Calculated properties

At the transition-state theory with Eckart tunneling on PW6B95-D3(BJ)//ωB97X-D3(BJ) level, the gas-phase reaction Hf(CH3)2Cp2 + Si(OH)(CH3)(OSiH3)2 → Hf(OSi(CH3)(OSiH3)2)(CH3)Cp2 + CH4 (second reactant: a molecular model of a silanol beside a methyl; surface modeled: a low-k organosilicate) (remark: not checked against measurements; overstated, as the saddle lies below the reactants) shows a log10 of the rate constant in cm³ molecule⁻¹ s⁻¹ (100 °C, high-pressure limit) of -17.8, a log10 of the rate constant in cm³ molecule⁻¹ s⁻¹ (200 °C, high-pressure limit) of -18.0, a log10 of the rate constant in cm³ molecule⁻¹ s⁻¹ (300 °C, high-pressure limit) of -18.0 and a log10 of the rate constant in cm³ molecule⁻¹ s⁻¹ (400 °C, high-pressure limit) of -18.0.
At the LDA level, wurtzite Ga0.75Sc0.25N with Y on 8.33% of the cation sites (stress-free, one quasi-random Ga32Sc12Y4N48 cell) (remark: not checked against measurements) shows an electromechanical coupling kt² of 13.1 %.
At the LAK on r2SCAN geometries level, an H atom (neighbours Zn at 1.70 Å (which has 3 O), Zn at 1.92 Å (3 O), Ga at 2.00 Å (4 O); nearest O at 2.57 and 2.68 Å) at an O vacancy holding two H (charge +2; as one H on metal and a hydroxyl; the missing O was bonded to 1 In, 1 Ga and 2 Zn; nearest metals Zn at 1.7 Å, Ga at 2.0 Å, Zn at 2.1 Å, In at 3.0 Å and Ga at 3.4 Å) in a-InGaZnO (In:Ga:Zn = 3:1:2) (remark: such values missed their lab check, which had only other elements; a learned potential made the glass; includes a lasting rearrangement of the glass) shows a quadrupole coupling C_Q of ²H of 0.044 MHz and a field-gradient asymmetry η of 0.88.
According to r2SCAN+rVV10, the etch reaction AgCl(s) + 2 PMe3(g) → AgCl(PMe3)2(g) of bulk AgCl in Fm-3m has an overall reaction energy per atom removed of -0.35 eV.
According to LAK ΔSCF on r2SCAN geometries, a Ga atom (neighbours O at 1.89, 1.89, 1.97 and 2.01 Å; H at 1.62 Å; nearest metal Zn at 2.93 Å; 1.62 Å from the defect) at interstitial H (charge -1; as H on metal; nearest metals Ga at 1.6 Å, Zn at 2.4 Å, Zn at 2.4 Å, Zn at 2.8 Å and In at 3.0 Å) in low-density a-InGaZnO₄ (ρ = 5.24 g/cm³) (remark: not checked against measurements; a learned potential made the glass; usually not the lowest form at this charge; without the cell's charged background, about 0.2 eV higher per unit of positive charge) has a core-level Ga 2p binding-energy shift (relative to its element's mean in the defect-free film) of -0.56 eV.
According to BEEF-vdW on rev-vdW-DF2 geometries, an ordered monolayer of the carboxylic acid C12H24O2 (R-COOH → RCOO* + ½ H2, R = undecyl) on clean Co(0001) (5.44 molecules per nm², 2 per cell) (remark: this kind of calculation missed its lab check; such changes were mostly too negative) has a change in work function on coating of -1.40 eV.
According to HSE06, the point defect As(O) in MgO (magnesium oxide) in Fm3̄m (remark: the host's gap may be too narrow; not checked against measurements) has a transition level above valence band (+3/+1) of 1.86 eV, a transition level below conduction band (+3/+1) of 4.67 eV, a transition level above valence band (+1/0) of 2.44 eV, a transition level below conduction band (+1/0) of 4.10 eV, a transition level above valence band (0/-1) of 3.33 eV and a transition level below conduction band (0/-1) of 3.21 eV.
At the r2SCAN with HSE06 band edges level, the point defect Mo(Al) in ordered Ga₀.₂₅Al₀.₇₅P in P4̄3m (an ordered alloy) (remark: such peaks were too low in GaN) shows an emission peak if radiative (hole capture at charge 0) of 1.28 eV.
At the transition-state theory on rev-vdW-DF2//r2SCAN+rVV10 level, (cyclopentadienyl)trimethoxohafnium adsorbed on a full inhibitor layer of bis(dimethylamino)dimethylsilane (bound by SiMe2(NMe2)2 → SiC4H12N* + C2H6N*; 1.3 per nm²) on clean W(110) (1.48 nm² cell, gas at 10 Pa) (remark: not checked against measurements; with estimated vibrations) shows a log10 of the equilibrium fractional coverage by the intact molecule, ignoring reactions (250 °C) of -10.2.
According to ωB97M-V/C-PCM//B3LYP-D4, the aqueous cleavage of the Si-N bond of Si(OH)3-NH2 (a cluster model of silicon nitride) by F⁻ (2 further explicit waters, etchant at 1 mol/L, associative path) (remark: this method missed its lab check; ωB97M-V's Si-N barriers are far below those from measured etch rates) has a Gibbs energy barrier at 25 °C (largest rise from the reactants or any minimum reached first) of 35.8 kJ/mol and a log10 of the Eyring rate per bond in s⁻¹ (25 °C, 1 mol/L of etchant) of 6.5.
According to RPBE, an ordered alloy formed by replacing 1 out of every 2 Al atoms with Ga in AlN (aluminum nitride) in P6₃mc (wurtzite structure, neutral AlGaN2 cell of symmetry P3m1, Ga fills whole (0001) planes, in shear on (10-10) along [-12-10], other stresses relaxed) has a true shear stress (at 21% shear strain) of 17.7 GPa, a true shear stress (at 24.5% shear strain) of 18.6 GPa, a true shear stress (at 26.3% shear strain) of 18.7 GPa, a true shear stress (at 28% shear strain) of 18.7 GPa, a true shear stress (at 29.8% shear strain) of 18.2 GPa and a true shear stress (at 31.5% shear strain) of 17.5 GPa.
At the r2SCAN+rVV10//rev-vdW-DF2 level, the reaction SiCl3OH* → SiCl3* + OH* on Si-terminated tetragonal WSi2(112) (remark: the same calculation in rev-vdW-DF2 missed its lab check; the saddle is mainly another motion than the bond's breaking) shows an activation barrier from the adsorbed reactant of 0.81 eV and an energy of the transition state relative to the gas-phase reactant of 0.21 eV.
At the HSE06 ΔSCF on r2SCAN geometries level, the O(Se)-Cl(Se) associate in 2H-WSe₂ (2H polytype, at the measured lattice, charge +1, atom: Cl with 3 W at 2.49 Å and 1 O at 2.72 Å, part of the defect) (remark: such values missed their lab check, which had only other elements) shows a core-level Cl 2p binding-energy shift (relative to Cl on Se's site at charge +1) of -0.16 eV.
At the rev-vdW-DF2 level, cyclo[CH(SiH)CHCHCHCH]* → C5H5* + SiH* on the Si-terminated PtSi(011) surface (b < a < c) (remark: this method missed its lab check) shows an activation barrier from the adsorbed reactant of 0.79 eV.
According to r2SCAN ΔSCF on r2SCAN+rVV10 geometries, a surface Ga atom (bonded to 3 N, and to Cl of the adsorbate; 0.1 Å below the adsorbate-free surface's top heavy atom; one of 2 alike) beside the adsorbed product of the step MoO2Cl2 → MoO2Cl* + Cl* on clean (101̄0)-oriented GaN surface (coverage 1.01 per nm²) (remark: its lab check passed, but had no case like this; the product may have lower forms) has a core-level Ga 2p3/2 binding-energy shift (relative to the substrate's own line) of 0.29 eV, an initial-state part of the Ga 2p3/2 shift (relative to the substrate's own line) of 0.19 eV and a final-state (screening) part of the Ga 2p3/2 shift (relative to the substrate's own line) of 0.10 eV.
At the LAK on r2SCAN geometries level, an O atom (bonded to 1 Ga and 3 Zn at 1.89 to 2.13 Å) in amorphous Ga-Zn oxide (Ga:Zn = 1:1) (defect-free, quenched sample 1) (remark: such values missed their lab check; a learned potential made the glass) shows a quadrupole coupling C_Q of ¹⁷O of -2.30 MHz.